{"compound": "rhombohedral MgAl4", "space_group": "R-3m, rhombohedral", "system": "(10-11) slab, 10.1 Å thin film", "method": "LDA", "remark": "doubtful", "near-Fermi-level density of states (DOS, window half-width ≈ 0.2 eV) [states/eV per atom]": 0.409}
{"compound": "cuprostibite (Cu2Sb)", "system": "(001) slab, 12.3 Å thin film", "method": "PBE", "near-Fermi-level density of states (DOS, window half-width ≈ 0.2 eV) [states/eV per atom]": 0.404}